Computed values

According to DFT (r2SCAN), Cr1 Ir1 Rh6 (P4/mmm, no. 123) has a Cr-3d N(EF) per eV per Cr atom of 0.92, a Rh-4d N(EF) per eV per Rh atom of 0.87 and an Ir-5d N(EF) per eV per Ir atom of 1.09.
At the DFT (r2SCAN) level, Ga1 La8 Zn2 (C2/m, no. 12) shows a La-5d N(EF) per eV per La atom of 0.97, a La-4f N(EF) per eV per La atom of 0.12, a Zn-3d N(EF) per eV per Zn atom of 0.015, a Ga-4s N(EF) per eV per Ga atom of 0.043 and a Ga-4p N(EF) per eV per Ga atom of 0.33.
At the DFT (r2SCAN) level, MgInSn4 (C2/m) shows an elastic shear modulus of 8.2 GPa, a Young's modulus (Y) of 23.2 GPa, a Poisson's ratio of 0.42, a ρ of 6.41 g/cm^3, a bulk modulus of 48.0 GPa and a Ranganathan–Ostoja-Starzewski anisotropy index of 14.
According to DFT (r2SCAN), C1 Sb1 Ti3 (Cmcm, no. 63) has an imaginary part of the dielectric constant due to interband transitions at 3 eV of 13 and an imaginary part of the dielectric constant due to interband transitions at 5 eV of 12.
At the DFT (r2SCAN) level, Cu12Ga3Si (P4/mmm) shows a volume per atom of 12.0 A^3/atom.
At the DFT (r2SCAN) level, AgZnAl2 (P4mm) shows an imaginary part of the dielectric constant due to interband transitions at 3 eV of 13 and an imaginary part of the dielectric constant due to interband transitions at 5 eV of 2.1.
According to DFT (r2SCAN), MgNbNi2Sn2 (R3m) has a real part of the relative permittivity at 633 nm of 11 and an imaginary part of the dielectric constant at a wavelength of 633 nm of 18.
According to DFT (r2SCAN), Co1 Zn4 (I4/m, no. 87) has a m(Co) of 1.27 μB.
According to DFT (r2SCAN), Ga1 Ge1 N1 Y4 (Cmcm, no. 63) has a real part of the relative permittivity at 633 nm of 0.20 and an imaginary part of the dielectric constant at a wavelength of 633 nm of 15.
At the DFT (r2SCAN) level, Ti3Au2Al3 (Pmmm) shows a maximum spin moment within an atomic sphere of 0.95 μB.
According to r2SCAN + spin-orbit coupling, C10H9NO5S (P-1, no. 2) has a valence-band spin splitting Δv of 0.00 meV, a valence-band linear Rashba/Dresselhaus spin-splitting coefficient of 0.00 eV Å, a SOC-induced conduction-band spin splitting of 0.00 meV and a SOC-induced spin-splitting parameter α (conduction band) of 0.00 eV Å.
At the r2SCAN+rVV10 level, Br4 Cd1 In1 Na1 (P2_1/m, no. 11) shows an electric field gradient Vzz at Na of -0.52 ×10²¹ V/m², an EFG asymmetry parameter η at the Na site of 0.33, a size of the Na NMR quadrupolar coupling CQ of 1.31 MHz, a highest zero-field quadrupole resonance frequency of the Na nuclei of 0.669 MHz, an electric field gradient Vzz at Cd of -3.45 ×10²¹ V/m² and an EFG asymmetry parameter η at the Cd site of 0.99.
At the DFT (r2SCAN) level, B2 ScZn shows an imaginary part of the dielectric constant due to interband transitions at 0.5 eV of 1.3, an imaginary part of the dielectric constant due to interband transitions at 0.75 eV of 1.1, an imaginary part of the dielectric constant due to interband transitions at 1 eV of 3.7, an imaginary part of the dielectric constant due to interband transitions at 1.25 eV of 16, an imaginary part of the dielectric constant due to interband transitions at 1.5 eV of 22 and an imaginary part of the dielectric constant due to interband transitions at 2 eV of 17.
At the r2SCAN shifted to the HSE06 gap level, Am1 O7 Pa2 (R-3m, no. 166) shows a theoretical blueshift of the absorption onset from the bandgap of 0.28 eV, a direct absorption edge (α = 10 μm⁻¹) of 2.87 eV, a direct absorption coefficient at 589 nm of 0.00 per μm and a limiting efficiency of a 0.5-micrometre-thick solar cell based on the direct absorption spectrum of 10.9 %.
At the DFT (r2SCAN) level, La2 Mn3 P4 Rh1 (P-4m2, no. 115) shows a plasma frequency ωp of 1.75 eV, a vF,rms of 2.06 ×10⁵ m/s, an interconnect figure of merit ρλ of 36.1 ×10⁻¹⁶ Ω m², a smallest intraband plasma frequency of 1.10 eV, an ωp,max of 2.00 eV and an electrical resistivity times electron mean free path (ρ·λ) for transport along the best axis of 28.2 ×10⁻¹⁶ Ω m².
According to DFT (r2SCAN), Y10Ge3Si3 (P-62m) has a C_abs/V of a small sphere in water (400–700 nm) of 15 μm²/μm³ and a C_abs/V of a small sphere in water (700–1350 nm) of 4.6 μm²/μm³.
According to DFT (r2SCAN), Ga4 Mo1 Ru5 (P4/mmm, no. 123) has a volume per atom of 13.7 A^3/atom.
At the DFT (r2SCAN) level, Ca1 P2 Pd4 (P4_2/mnm, no. 136) shows a ρλ along the worst axis of 17.4 ×10⁻¹⁶ Ω m².
At the r2SCAN + spin-orbit coupling level, KTl5Br6 (C2/m) shows a valence-band spin splitting Δv of 0.00 meV, a valence-band linear Rashba/Dresselhaus spin-splitting coefficient of 0.00 eV Å, a SOC-induced conduction-band spin splitting of 0.00 meV and a SOC-induced spin-splitting parameter α (conduction band) of 0.00 eV Å.
At the DFT (r2SCAN) level, Fe4Pd3Pt (Pmma) shows a ⟨q_Bader⟩(Fe) of 0.63 e, a ⟨q_Bader⟩(Pd) of -0.53 e and a ⟨q_Bader⟩(Pt) of -0.95 e.
At the r2SCAN+U+rVV10 level, Al1 Br7 Mo1 (Pc, no. 7) shows a minimum Al–Br interatomic distance of 2.24 Å and a minimum Mo–Br interatomic distance of 2.41 Å.
According to DFT (r2SCAN), Cu2PdTe2Se (C2/m) has an electric field gradient Vzz at Se of -11.5 ×10²¹ V/m² and an EFG asymmetry parameter η at the Se site of 0.62.
At the DFT (r2SCAN) level, Ba1 Bi3 Pd5 (Cmcm, no. 63) shows a 5p orbital population per Ba atom (occupied states) of 6.0, a band center ε_5p − EF of occupied Ba states of -14.29 eV, a 4d orbital population per Pd atom (occupied states) of 9.4, a band center ε_4d − EF of occupied Pd states of -2.88 eV, a 6s orbital population per Bi atom (occupied states) of 1.7 and a band center ε_6s − EF of occupied Bi states of -11.48 eV.
At the r2SCAN+rVV10 level, As2 Ba2 Sr1 (P2_1/c, no. 14) shows a hole effective mass at 11° from the c* axis of 1.1 m_0, a mh* along b of 1.6 m_0 and a m* of holes at 11° from the a-axis of 6.1 m_0.